Neutral Va(P) in ordered AlP0.5As0.5 (space group #12) (32-site supercell, all Δμ = 0 relative to the elemental phases) was studied in DFT (r2SCAN), where its formation enthalpy equals 1.99 eV.

Ni2AuIn2 (space group P4/mbm) was studied in DFT (r2SCAN), where its lattice constant a equals 6.900 angstrom and its length of lattice vector c equals 3.363 angstrom.

Zn(Cu) (5-fold site) in Sr2Cu3InSn4 (space group #115) (1 in every 12 substituted) was studied in r²SCAN+SOC (remark: doubtful: it includes the strain energy of another functional's geometry), where its ΔE_sub equals -0.04 eV.

Within DFT (r2SCAN), a neutral Fe vacancy (site 4 of 5) in Fe8Pt3Ni (space group Pmmm) (48-atom cell) is found to have a N(E) within ~0.4 eV of E_F of 0.668 states/eV per atom, a degree of spin polarisation around E_F of -64.75 %, a total spin magnetic moment of the cell of 101.2 μ_B and a highest spin moment of any atom of 3.229 μ_B.

Within PET-OMat-S (machine-learned potential), a SrCuP(11-20) slab (space group #187) (6.1 Å thick film) is found to have a surface energy of 0.89 J m-2.

Ir3Zn2Ga (space group Cmmm) was studied in SevenNet-0 (machine-learned potential) (remark: without LO-TO splitting), where its ω_max(Γ) equals 241 cm⁻¹.

FeBi2HfO6 (space group #14) was studied in DFT (r2SCAN), where its magnetic moment equals 0.40 μ_B/atom.

WSTe (space group #160) was studied in HSE06+D3, where its calculated bandgap energy equals 0.86 eV.